First-principles data

At the PBEsol on r2SCAN+rVV10 geometries level, a wurtzite Al<sub>0.67</sub>Sc<sub>0.33</sub>N(0001) film sandwiched between two Mo(110) electrodes under short-circuit boundary conditions (8 cation planes thick, ordered alloy with zigzag chains of the rarer cation, bcc Mo strained to fit the film, abrupt single-domain model, with Ru in place of the metal of the electrode's first plane at its top interface, polarized away from the top interface) (remark: the same calculation in HSE06 missed its lab check; an electrode reconstructed) shows a φ<sub>Bn</sub> at the interface where P points from the electrode into the film of 1.29 eV, an electron Schottky barrier height with polarization pointing toward the interface of 1.09 eV, an E<sub>F</sub> − E<sub>V</sub> at the interface that the polarisation points away from of 1.47 eV and a p-type SBH (polarization into the interface) of 1.67 eV.
According to PBEsol with a finer k-mesh on r2SCAN+rVV10 geometries, a shorted capacitor of polar (Pca21) Hf0.5Zr0.5O2 (001) between N-ended TiN(111) electrodes (8 cation planes thick, ordered alloy, rock-salt TiN strained to fit the film, abrupt single-domain model, polarization counted from cubic fluorite) (remark: the same calculation in HSE06 missed its lab check; an electrode reconstructed) has a φ<sub>Bn</sub> at the interface where P points from the electrode into the film of 2.42 eV, an electron Schottky barrier height with polarization pointing toward the interface of 3.87 eV, an E<sub>F</sub> − E<sub>V</sub> at the interface that the polarisation points away from of 1.66 eV and a p-type SBH (polarization into the interface) of 0.21 eV.
At the PBEsol with a finer k-mesh on r2SCAN+rVV10 geometries level, an orthorhombic (Pca2_1) Hf<sub>0.5</sub>Zr<sub>0.5</sub>O<sub>2</sub>(001) ferroelectric capacitor with O-terminated RuO<sub>2</sub>(100) electrodes at zero bias (8 cation planes thick, ordered alloy, rutile RuO2 strained to fit the film, abrupt single-domain model, polarization counted from cubic fluorite, with 1/2 O removed and 1/2 F added for each outermost cation at its top interface, polarized toward the top interface) (remark: the same calculation in HSE06 missed its lab check; an electrode reconstructed) shows a φ<sub>Bn</sub> at the interface where P points from the electrode into the film of 3.11 eV, an electron Schottky barrier height with polarization pointing toward the interface of 1.87 eV, an E<sub>F</sub> − E<sub>V</sub> at the interface that the polarisation points away from of 0.91 eV and a p-type SBH (polarization into the interface) of 2.16 eV.